Simulation summary

* trigonal MgZn5O6 (P31m), +1% biaxial strain in the (10-10) plane: PET-OMAD-S (machine-learned potential) cell volume per atom 11.9 Å³ per atom
* trigonal ScIn2YN4 (P3m1): PBEsol cell volume per atom 15.5 Å³ per atom